DFT results

DFT-r2SCAN gives Li3SrOsN3 (space group R-3, No. 148) a mean Li Bader volume of 3.1 Å3, a mean Sr Bader volume of 17.2 Å3, a mean Os Bader volume of 17.2 Å3 and a mean N Bader volume of 17.9 Å3. r2SCAN+rVV10 gives Y2ZnTe (space group Cmcm, No. 63) a mean Y Bader volume of 18.1 Å3, a mean Zn Bader volume of 30.1 Å3 and a mean Te Bader volume of 38.7 Å3. DFT-r2SCAN predicts that CaLaGa3O7 (space group P21) has a mean Ca Bader volume of 13.1 Å3, a mean La Bader volume of 18.6 Å3, a mean Ga Bader volume of 8.8 Å3 and a mean O Bader volume of 15.5 Å3. r2SCAN+rVV10 predicts that KNbI3Cl3 (space group R3m, No. 160) has a mean K Bader volume of 24.5 Å3, a mean Nb Bader volume of 12.3 Å3, a mean I Bader volume of 47.7 Å3 and a mean Cl Bader volume of 33.6 Å3. DFT-r2SCAN gives Ac4RhIr2 (space group C2/m) a mean Ac Bader volume of 30.9 Å3, a mean Rh Bader volume of 29.9 Å3 and a mean Ir Bader volume of 34.0 Å3. DFT-r2SCAN predicts that Au2Sn (space group I4/mmm, No. 139) has a mean Au Bader volume of 21.1 Å3 and a mean Sn Bader volume of 18.1 Å3. r2SCAN+U gives KPu2O7 (space group Pm, No. 6) a mean K Bader volume of 20.5 Å3, a mean Pu Bader volume of 14.4 Å3 and a mean O Bader volume of 16.9 Å3. r2SCAN+rVV10 gives Tl2PdI2Cl4 (space group C2/m, No. 12) a mean Tl Bader volume of 32.4 Å3, a mean Pd Bader volume of 15.2 Å3, a mean I Bader volume of 39.0 Å3 and a mean Cl Bader volume of 27.0 Å3. DFT-r2SCAN gives TaNb2Mo (space group I4/mmm) a mean Ta Bader volume of 17.5 Å3, a mean Nb Bader volume of 16.8 Å3 and a mean Mo Bader volume of 18.3 Å3. DFT-r2SCAN predicts that TiNi4Zn3 (space group Pmma, No. 51) has a mean Ti Bader volume of 9.4 Å3, a mean Ni Bader volume of 12.9 Å3 and a mean Zn Bader volume of 11.6 Å3. r2SCAN+U predicts that Hg2PuF8 (space group I-4, No. 82) has a mean Hg Bader volume of 18.4 Å3, a mean Pu Bader volume of 14.8 Å3 and a mean F Bader volume of 14.2 Å3. DFT-r2SCAN gives Li4FeNbPo2O12 (space group P1, No. 1) a mean Li Bader volume of 3.0 Å3, a mean Fe Bader volume of 7.4 Å3, a mean Nb Bader volume of 8.9 Å3, a mean Po Bader volume of 12.0 Å3 and a mean O Bader volume of 13.7 Å3. DFT-r2SCAN predicts that Sr3V5S11 (space group C2/c, No. 15) has a mean Sr Bader volume of 19.7 Å3, a mean V Bader volume of 9.2 Å3 and a mean S Bader volume of 25.6 Å3. r2SCAN+rVV10 gives C11H6Fe3N2O8S2 (space group P-1, No. 2) a mean Fe Bader volume of 9.3 Å3, a mean C Bader volume of 9.4 Å3, a mean O Bader volume of 19.4 Å3, a mean N Bader volume of 14.5 Å3, a mean H Bader volume of 5.3 Å3 and a mean S Bader volume of 24.8 Å3. DFT-r2SCAN gives NbCoRu (space group P63/mmc) a mean Nb Bader volume of 12.3 Å3, a mean Co Bader volume of 12.3 Å3 and a mean Ru Bader volume of 16.4 Å3. DFT-r2SCAN predicts that V5Mo3 (space group Cmmm, No. 65) has a mean V Bader volume of 11.9 Å3 and a mean Mo Bader volume of 17.7 Å3. DFT-r2SCAN predicts that IrPd3B2 (space group Pm) has a mean Ir Bader volume of 17.5 Å3, a mean Pd Bader volume of 15.3 Å3 and a mean B Bader volume of 6.2 Å3. r2SCAN+U gives Rb2UI6 (space group P21/c, No. 14) a mean Rb Bader volume of 31.1 Å3, a mean U Bader volume of 21.9 Å3 and a mean I Bader volume of 56.0 Å3. DFT-r2SCAN gives AcSbO4 (space group P21/c) a mean Ac Bader volume of 22.5 Å3, a mean Sb Bader volume of 9.1 Å3 and a mean O Bader volume of 15.5 Å3. DFT-r2SCAN predicts that BiGa2O2(AsO4) (space group C2/c) has a mean Bi Bader volume of 17.7 Å3, a mean Ga Bader volume of 9.1 Å3, a mean As Bader volume of 16.0 Å3 and a mean O Bader volume of 14.7 Å3. r2SCAN+rVV10 predicts that YSeBr (space group Pmmn, No. 59) has a mean Y Bader volume of 15.0 Å3, a mean Se Bader volume of 36.6 Å3 and a mean Br Bader volume of 39.8 Å3. DFT-r2SCAN gives ScMgPdAl (space group F-43m, No. 216) a mean Sc Bader volume of 11.8 Å3, a mean Mg Bader volume of 6.2 Å3, a mean Pd Bader volume of 30.2 Å3 and a mean Al Bader volume of 19.8 Å3. r2SCAN+rVV10 predicts that Na2BaSnTe4 (space group I-42m, No. 121) has a mean Na Bader volume of 11.0 Å3, a mean Ba Bader volume of 28.6 Å3, a mean Sn Bader volume of 23.6 Å3 and a mean Te Bader volume of 48.1 Å3. r2SCAN+rVV10 gives Rb2NaLuCl6 (space group Fm-3m, No. 225) a mean Rb Bader volume of 30.2 Å3, a mean Na Bader volume of 8.2 Å3, a mean Lu Bader volume of 12.8 Å3 and a mean Cl Bader volume of 33.8 Å3.